Within RS-DDH, InGaO3 in Cmc21 (+1.5% uniaxial strain along [100], other dimensions held) is found to have a theoretical electronic band gap of 4.0 eV. As measured, unstrained InGaO3 (β-Ga2O3 type, C2/m) has a band gap of 3.3 eV (approximate).

Cu4TiS4 in I-42m, No. 121 was studied in BLYP, where its theoretical electronic band gap equals 1.4 eV.

AlBiSe in P21/m (+1.2% uniaxial strain along [010]) was studied in DFT (LDA) (remark: without LO-TO splitting), where its highest-frequency Γ mode without LO–TO splitting equals 385 cm^-1.

Mo8Al3B in P422, No. 89 was studied in hybrid DFT (HSE06), where its average DOS within approximately ±0.4 eV of the Fermi level equals 0.491 states/eV per atom, its GH equals 115.4 GPa, its Hill Young's modulus EH equals 296.4 GPa, its elastic constant C11 equals 349.7 GPa, its elastic constant C12 equals 181.7 GPa and its elastic constant C13 equals 158.0 GPa.

Within hybrid DFT (HSE06), cobalt phosphosulphide in Pmn21, No. 31 (remark: without LO-TO splitting) is found to have a highest-frequency Γ mode without LO–TO splitting of 504 cm^-1.

PbSi4C5 in I-4, No. 82 was studied in DFT (r2SCAN), where its conduction-band effective mass equals 0.34 m0.

Within LAK, ZrTiSi2 in Pmn21 (remark: doubtful: it includes the strain energy of another functional's geometry) is found to have a formation energy per atom of -0.8 eV/atom.

Within DFT (r2SCAN), GeSi5 in Imm2, No. 44 is found to have an atomic volume of 20 Å3/atom.

Within DFT (PBEsol), Ir2ZnGa in P4/mmm, No. 123 is found to have a bulk modulus B0 of 244 GPa.

Sc3ZrSb2 in P-4m2, No. 115 was studied in DFT (r2SCAN), where its atomic volume equals 23 Å3/atom.

Within DFT (r2SCAN), α-PbO2-type GeO2 in Pbcn (-0.75% biaxial strain in the (001) plane) is found to have a lattice parameter along the a axis of 4.278 Å, a unit-cell edge length b of 5.286 Å, a unit-cell parameter c of 4.796 Å, a ρ_calc of 6.408 g cm⁻³, an average nearest-neighbor distance of 1.858 Å and a shortest center-to-vertex distance in the O coordination polyhedron of 1.858 Å. As measured, unstrained GeO2 (phase not stated) has a density of 4.228 g/cm³ (given as specific gravity).

TaVNi6 in Cmmm, No. 65 (+3% strain along [100], no Poisson relaxation) was studied in DFT (r2SCAN), where its average DOS within approximately ±0.2 eV of the Fermi level equals 0.537 states/eV per atom, its strain-induced change in total energy equals 12.34 meV atom⁻¹ and its axial stress under uniaxial loading (tensile positive) equals 11.03 GPa.